| Formula | Space group | Functional | Result |
|---|---|---|---|
| La4NiCo3O12 | P-1 | r2SCAN+U | 5d-projected electron count per La site in the occupied bands 1.1; occupied La 5d band centre relative to the VBM -3.20 eV; 4f-projected electron count per La site in the occupied bands 0.2; occupied La 4f band centre relative to the VBM -2.26 eV; 3d-projected electron count per Ni site in the occupied bands 8.1; occupied Ni 3d band centre relative to the VBM -3.11 eV |
| Cs₃VO(CO₃)(O₂)₂ | Cm, #8 | r2SCAN meta-GGA | 5p-projected electron count per Cs site in the occupied bands 5.9; occupied Cs 5p band centre relative to the VBM -7.27 eV; 3d-projected electron count per V site in the occupied bands 2.9; occupied V 3d band centre relative to the VBM -3.50 eV; 2p-projected electron count per C site in the occupied bands 1.4; occupied C 2p band centre relative to the VBM -6.24 eV |
| NiAl₂ | I4/mcm, #140 | r2SCAN meta-GGA | 3d-projected electron count per Ni site in the occupied bands 8.9; occupied Ni 3d band centre relative to EF -2.65 eV; 3p-projected electron count per Al site in the occupied bands 2.2; occupied Al 3p band centre relative to EF -4.29 eV |
| Ti2MoPt | Fm-3m | r2SCAN meta-GGA | 3d-projected electron count per Ti site in the occupied bands 2.8; occupied Ti 3d band centre relative to EF -2.36 eV; 4d-projected electron count per Mo site in the occupied bands 5.6; occupied Mo 4d band centre relative to EF -1.95 eV; 5d-projected electron count per Pt site in the occupied bands 8.8; occupied Pt 5d band centre relative to EF -4.77 eV |
| CsScH2As2O8 | P21/c | r2SCAN meta-GGA | 5p-projected electron count per Cs site in the occupied bands 6.0; occupied Cs 5p band centre relative to the VBM -5.86 eV; 3d-projected electron count per Sc site in the occupied bands 1.1; occupied Sc 3d band centre relative to the VBM -2.64 eV; 1s-projected electron count per H site in the occupied bands 0.3; occupied H 1s band centre relative to the VBM -6.58 eV |
| Cs₂PoBr₄Cl₂ | I4/mmm, #139 | r2SCAN+rVV10 | 5p-projected electron count per Cs site in the occupied bands 6.0; occupied Cs 5p band centre relative to the VBM -6.57 eV; 6p-projected electron count per Po site in the occupied bands 2.6; 4p-projected electron count per Br site in the occupied bands 5.5; occupied Br 4p band centre relative to the VBM -1.25 eV; 3p-projected electron count per Cl site in the occupied bands 5.5 |
| CaMg₉Rh₂ | I4₁/amd, #141 | r2SCAN meta-GGA | 4d-projected electron count per Rh site in the occupied bands 9.0; occupied Rh 4d band centre relative to EF -2.08 eV |
| UMoO₄ | Cmmm, #65 | r2SCAN+U | 6d-projected electron count per U site in the occupied bands 1.5; occupied U 6d band centre relative to the VBM -5.01 eV; 5f-projected electron count per U site in the occupied bands 2.5; occupied U 5f band centre relative to the VBM -2.27 eV; 4d-projected electron count per Mo site in the occupied bands 4.0; occupied Mo 4d band centre relative to the VBM -3.09 eV |
| SnBSe₃ | P1, #1 | r2SCAN+rVV10 | 5s-projected electron count per Sn site in the occupied bands 1.8; occupied Sn 5s band centre relative to the VBM -5.79 eV; 5p-projected electron count per Sn site in the occupied bands 1.8; 2p-projected electron count per B site in the occupied bands 2.3; 4p-projected electron count per Se site in the occupied bands 4.2; occupied Se 4p band centre relative to the VBM -3.22 eV |
| La4CBi2 | I4/mmm | r2SCAN+rVV10 | 5d-projected electron count per La site in the occupied bands 2.0; 4f-projected electron count per La site in the occupied bands 0.2; occupied La 4f band centre relative to EF -1.69 eV; 2p-projected electron count per C site in the occupied bands 3.0; occupied C 2p band centre relative to EF -2.11 eV; 6s-projected electron count per Bi site in the occupied bands 1.6 |
| Y₂Pd₃GaGe₄ | P4̄m2, #115 | r2SCAN meta-GGA | 4d-projected electron count per Y site in the occupied bands 2.0; occupied Y 4d band centre relative to EF -2.75 eV; 4d-projected electron count per Pd site in the occupied bands 9.2; occupied Pd 4d band centre relative to EF -3.90 eV; 4s-projected electron count per Ga site in the occupied bands 1.0; occupied Ga 4s band centre relative to EF -7.69 eV |
| Rb₃U₂NpSe₆ | C2/m, #12 | r2SCAN+rVV10 | 5f-projected electron count per Np site in the occupied bands 4.2; occupied Np 5f band centre relative to the VBM -1.07 eV; 4p-projected electron count per Se site in the occupied bands 4.7; occupied Se 4p band centre relative to the VBM -3.35 eV |